Computed values

* indium protactinium oxide (InPaO3) (Pm-3m, No. 221): r2SCANh (remark: without LO-TO splitting) highest zone-center phonon frequency 407 cm⁻¹
* BaScHfSbSe6 (Pc): HSEsol (remark: without LO-TO splitting) highest zone-center phonon frequency 240 cm⁻¹
* rhombohedral alite (tricalcium silicate): PBE0 (remark: without LO-TO splitting) highest zone-center phonon frequency 977 cm⁻¹
* Ge2As2S7 (Fdd2, No. 43): r²SCAN (remark: without LO-TO splitting) highest zone-center phonon frequency 439 cm⁻¹
* barium hafnium phosphide (BaHfP2) (I-42d, No. 122): HSEsol (remark: without LO-TO splitting) highest zone-center phonon frequency 404 cm⁻¹
* magnesium zinc beryllium oxide (MgZn2BeO4) (I-42m, No. 121): r²SCAN (remark: without LO-TO splitting) highest zone-center phonon frequency 655 cm⁻¹
* cesium rhenium oxide (Cs4Re2O9) (P4/n, No. 85): r2SCAN0 (remark: without LO-TO splitting) highest zone-center phonon frequency 1052 cm⁻¹
* NdGeTaO6 (P312, No. 149): r2SCANh (remark: without LO-TO splitting) highest zone-center phonon frequency 778 cm⁻¹